When the gas-phase ligand exchange Ir(Me-amd)(CO)2 + Al(CH3)3 → Ir(CH3)(CO)2 + Al(Me-amd)(CH3)2 (Me-amd: N,N'-dimethylacetamidinate) is calculated with r2SCAN-D4//ωB97X-D3(BJ) (remark: not checked against measurements; one step's saddle wasn't found in DFT), the enthalpy change at 298 K from the separated reactants to the singlet activated complex of step 1 of 2 is -33.3 kJ mol⁻¹.

We ran ωB97M-V//ωB97X-D3(BJ) on the gas-phase ligand exchange Pt(CH3)2(cod) + SiH2Cl2 → PtH(CH3)(cod) + SiHCl2CH3 (cod: 1,5-cyclooctadiene) (remark: not checked against measurements; part of the path wasn't followed, so the barrier may be higher) and found that its enthalpy change at 298 K from the separated reactants to the singlet activated complex of step 2 of 2 is 45.4 kJ mol⁻¹.

When the gas-phase ligand exchange Sc(Me-amd)Cp2 + SiH2Cl2 → ScCp2Cl + SiH2ClN(C(CH3)(NCH3))(CH3) (Me-amd: N,N'-dimethylacetamidinate) is calculated with r2SCAN-D4//ωB97X-D3(BJ) (remark: not checked against measurements), the enthalpy change at 298 K from the separated reactants to the singlet activated complex of step 2 of 2 is 14.5 kJ mol⁻¹.

We ran r2SCAN-D4//ωB97X-D3(BJ) on the vapor-phase ligand-exchange reaction of Zr(N(CH3)2)4 with SiH2Cl2 to Zr(N(CH3)2)3Cl + SiH2ClN(CH3)2 (remark: not checked against measurements) and found that its enthalpy change at 298 K from the separated reactants to the singlet activated complex of step 2 of 2 is -35.8 kJ mol⁻¹.

We ran PBE0-D3(BJ)//ωB97X-D3(BJ) on the gas-phase ligand exchange HfI4 + TiCl4 → HfClI3 + TiCl3I (remark: not checked against measurements; a lower saddle may exist) and found that its enthalpy change at 298 K from the separated reactants to the singlet activated complex of step 1 of 2 is -13.1 kJ mol⁻¹.